We ran hybrid DFT (HSE06) on the (010) surface of NbCrTe5 (space group P21/m) (5.7 Å film) and found that its calculated band gap is 0.36 eV. We ran r2SCAN+D4 on a neutral native indium interstitial (In_i) in Au3In4Sb2 (space group P3m1) (36-atom host supercell, chemical potentials taken from the elemental phases) (remark: doubtful: it includes the strain energy of another functional's geometry) and found that its defect formation enthalpy ΔHf is 1.46 eV. We ran HISS+SOC on a thin film exposing the (100) face of TlHBr2 (~7 Å thick, indexed on the ordered crystal's axes, outermost Br replaced by I) and found that its calculated direct band gap is 3.310 eV. When a bismuth substitutional on scandium (Bi_Sc) in BaScO3 (space group Pm-3m) (substitution level 1/8) is calculated with DFT (LDA) (remark: doubtful: it includes the strain energy of another functional's geometry), the substitution energy is 4.78 eV. When a hydrogen substitutional on oxygen (H_O) (next to 2 Si) in Bi2Si3O9 (space group P63/m) (substitution level 1/18) is calculated with hybrid DFT (HSE06), the calculated largest spacing between adjacent energy levels near the Fermi level is 3.944 eV and the calculated E_LUMO − E_HOMO is 0.000 eV. We ran DFT (LDA) on an aluminum substitutional on indium (Al_In) in delafossite copper indium oxide (substitution level 1/7) (remark: doubtful: it includes the strain energy of another functional's geometry) and found that its substitution energy is -3.67 eV. When a free-standing 2D crystal of AlBiSe (space group P21/m) (1-layer) is calculated with optB88-vdW, the IP is 4.48 eV. We ran r2SCAN+SOC on Pb substituting for Sn (next to 3 Ge and 1 Si) in Sn2Ge7Si7 (space group Pm) (1 in 4) and found that its substitution energy is 0.63 eV.